Calculated properties

Y/Cl co-substituted polar orthorhombic Hf0.5Zr0.5O2, Y at 6.25% of the cation sublattice and Cl at 3.12% of the anion sublattice, no applied stress, random alloy modelled by one Hf15Zr15Y2O62Cl2 SQS, single-domain, axis convention: 1 the longest axis, 3 parallel to P on the fluorite-referenced branch / HSE06 (remark: not checked against measurements) / d33 piezoelectric coefficient: -2.4 pm/V / d31 piezoelectric coefficient: -5.0 pm/V / d32 piezoelectric coefficient: -2.4 pm/V / d15 piezoelectric coefficient: -4.4 pm/V / d24 piezoelectric coefficient: 5.4 pm/V / piezoelectric strain coefficient d33,f of a laterally clamped film, along c: -4.29 pm/V
polar orthorhombic (Pca2_1) ZrO2, Mg on 3.12% of cation sites, compensating O vacancies on 1.56% of O sites, uncompensated O vacancies on 1.56% of O sites, no applied stress, random alloy modelled by one Zr31MgO62 SQS, single-domain, axis convention: 1 the longest axis, 3 parallel to P on the fluorite-referenced branch / r2SCAN (remark: not checked against measurements) / d33 piezoelectric coefficient: -2.2 pm/V / d31 piezoelectric coefficient: -3.1 pm/V / d32 piezoelectric coefficient: -2.8 pm/V / d15 piezoelectric coefficient: -3.4 pm/V / d24 piezoelectric coefficient: 9.6 pm/V / piezoelectric strain coefficient d33,f of a laterally clamped film, along c: -3.98 pm/V
Y/H co-substituted polar orthorhombic HfO2, Y at 3.12% of the cation sublattice and H at 1.56% of the anion sublattice, no applied stress, random alloy modelled by one Hf31YO63H SQS, single-domain, axis convention: 1 the longest axis, 3 parallel to P on the fluorite-referenced branch / LDA (remark: not checked against measurements) / d33 piezoelectric coefficient: -2.5 pm/V / d31 piezoelectric coefficient: -1.3 pm/V / d32 piezoelectric coefficient: -1.9 pm/V / d15 piezoelectric coefficient: -1.4 pm/V / d24 piezoelectric coefficient: 7.3 pm/V / piezoelectric strain coefficient d33,f of a laterally clamped film, along c: -3.63 pm/V
wurtzite GaN with Be on 12.5% of the cation sites and Ge on 12.5% of the cation sites, stress-free, one quasi-random Ga36Be6Ge6N48 cell, single domain / r²SCAN+rVV10 (remark: this method missed its lab check) / d33 piezoelectric coefficient: 2.1 pm/V / d31 piezoelectric coefficient: -1.1 pm/V / d15 piezoelectric coefficient: -2.5 pm/V / piezoelectric strain coefficient d33,f of a laterally clamped film, along c: 1.58 pm/V